[r2SCAN] c-Zr3N4, Co at an interstitial site (Co_i): Co–host binding energy for a single guest atom = -4.72 eV, excess volume of the cell with one added Co atom over the pristine cell = 24.6 Å³, change in total cell magnetisation on addition of one cobalt atom = 1 Bohr magnetons
[r2SCAN] W-Co compound WCo7 in P-6m2, #187, Co interstitial (Co_i) (remark: with one W atom pushed out of its site, with the framework broken): Co–host binding energy for a single guest atom = -2.50 eV
[r2SCAN] InIr2O6 in P21/m, interstitial Co (remark: may include the filling of a band): Co–host binding energy for a single guest atom = 0.65 eV
[r2SCAN] CaGd4O7 (calcium gadolinium oxide) in P-1, #2, Co at an interstitial site (Co_i): Co–host binding energy for a single guest atom = -3.92 eV, excess volume of the cell with one added Co atom over the pristine cell = 3.3 Å³, change in total cell magnetisation on addition of one cobalt atom = 1 Bohr magnetons